Crystal; Symmetry; System; Theory; Remark; Result
VNb2C3; #123; -; PBEsol; -; "near-Fermi-level density of states (DOS, window half-width ≈ 0.4 eV) 0.472 states/eV per atom; isotropic shear modulus μ (Hill approximation) 214.0 GPa; modulus of elasticity (Hill average) 523.7 GPa; elastic stiffness c11 589.5 GPa; elastic stiffness c12 228.4 GPa; elastic stiffness c13 127.3 GPa"
BaTeS2; #99; -; HSE12s; -; "near-Fermi-level density of states (DOS, window half-width ≈ 0.4 eV) 0.084 states/eV per atom; Γ-point frequency of the computational cell's topmost phonon branch 269.2 cm-1"
LaInO; P4/nmm; -; PBEsol+U; -; near-Fermi-level density of states (DOS, window half-width ≈ 0.4 eV) 0.427 states/eV per atom
AuCoSr4; #123; -; LDA; -; "near-Fermi-level density of states (DOS, window half-width ≈ 0.4 eV) 1.182 states/eV per atom; largest on-site spin moment 0.000 Bohr magnetons"
MoNb2ZrS8; #156; -; rVV10; doubtful: two programs disagree under rVV10; near-Fermi-level density of states (DOS, window half-width ≈ 0.4 eV) 0.416 states/eV per atom
Ga2Au4YLa5; #107; -; HSEsol; doubtful: the average over energy may be far from the value at the Fermi level itself, and can even change the other way; near-Fermi-level density of states (DOS, window half-width ≈ 0.4 eV) 0.622 states/eV per atom
Mn3FeNi2; P4/mmm; -; r2SCAN; -; "near-Fermi-level density of states (DOS, window half-width ≈ 0.4 eV) 0.465 states/eV per atom; spin polarisation in the vicinity of the Fermi level 46.27 %; largest on-site spin moment 3.812 Bohr magnetons"
ordered SnS0.5Te1.5; #164; -; optPBE-vdW; -; near-Fermi-level density of states (DOS, window half-width ≈ 0.4 eV) 0.623 states/eV per atom
MoTa5N6; #174; -; N12; doubtful; near-Fermi-level density of states (DOS, window half-width ≈ 0.4 eV) 0.300 states/eV per atom
IrWNbO9; #156; -; PBEsol; -; near-Fermi-level density of states (DOS, window half-width ≈ 0.4 eV) 0.349 states/eV per atom
YSi; #11; -; HSE06; -; near-Fermi-level density of states (DOS, window half-width ≈ 0.4 eV) 0.417 states/eV per atom
ordered Ge0.5Si5.5C; #160; uniaxially strained by -2.4% along [0001]; GFN1-xTB (tight binding); -; near-Fermi-level density of states (DOS, window half-width ≈ 0.4 eV) 0.116 states/eV per atom